According to MACE-MPA-0 (machine-learned potential), Mn3Hg3S4Te2 (P3m1) has a C44 of 11.43 GPa, a Poisson's ratio (Voigt–Reuss–Hill average) of 0.353, a longitudinal sound velocity vl (polycrystalline) of 3.138 km/s, a polycrystalline shear wave velocity of 1.494 km/s and a Debye characteristic temperature from elastic data of 165.1 K.
According to OFR2, trigonal Hf₄Se₈Te₂Zr (P3m1) has a computed band gap of 0.00 eV.
At the TPSS level, Rb2O8IBr (I-4m2) shows a directionally averaged hole effective mass (harmonic mean) of 4.014 mₑ.
According to DFT (PBEsol), Ir2CoZn (C2/m) (spins parallel) has a DOS near EF (about ±0.4 eV) of 1.172 states/eV per atom, a spin polarization P close to the Fermi level of -19.10 % and a highest spin moment of any atom of 1.306 Bohr magnetons.
At the DFT (PBEsol) level, HfMoSi (Pnma) shows an average volume per atom of 16.2 Å³ per atom.
At the HISS level, rhombohedral AgINi₂O₆ (R3) (ε_biax = +2% in the (0001) plane) (remark: not the ground state) shows a highest spin moment of any atom of 1.805 Bohr magnetons, an elastic strain energy of 8.014 meV atom⁻¹ and a direction-averaged in-plane stress σip (positive for tension) of 5.507 GPa.
At the GW (G0W0@HSE06) level, monoclinic MoO₈WZr (Cm) (uniaxial strain ε = -0.75% along [010]) shows a computed minimum direct band gap of 5.057 eV.
According to rev-vdW-DF2, trigonal Al₂Ge₂S₅ (P3̄m1) has a computed band gap of 0.00 eV.
At the PET-OMat-S+D3(BJ) (machine-learned potential) level, orthorhombic C₂H₃P (Cmc2₁) (at p = 4.5 GPa) (remark: doubtful: it relaxed to a cell whose proportions differ from the given one's by over 8%; without LO-TO splitting) shows a highest optical phonon frequency at Γ of 2973 cm^-1.
At the BEEF-vdW level, Pt2PdSe6 (P-31m) shows a DOS near EF (about ±0.2 eV) of 0.275 states/eV per atom.
At the DFT (r2SCAN) level, Y3InN (Pm-3m) shows a longitudinal sound velocity vl (polycrystalline) of 5.606 km/s, a polycrystalline shear wave velocity of 3.441 km/s and a Debye characteristic temperature from elastic data of 402.0 K.
At the DFT (PBEsol) level, orthorhombic ordered In₀.₇₅Ga₀.₂₅Te (Pmmm) shows a formation enthalpy of -0.26 eV atom⁻¹.